MnNiSe3S (Cm) by rev-vdW-DF2 -> calculated density 5.832 g/cm³, mean NN distance 2.350 angstrom, unit cell dimension a 11.92 angstrom, lattice parameter b 3.483 angstrom, c lattice constant 6.084 angstrom, lattice angle β of the conventional cell 120.4 degrees
monoclinic TiZr2Hf2Se10 (No. 8), 2D slab, 1 layer by rVV10 -> heat of formation -1.14 eV atom⁻¹